Calculated properties

Crystal; System; Method; Lowest Hirshfeld spin population among terminal H ligands on the W center; Maximum Hirshfeld atomic spin population among the single-atom H ligands at the W centre
gaseous WCpH2⁻; triplet, anion of: (cyclopentadienyl)dihydridotungsten; ωB97X-D3(BJ); 0.03; 0.04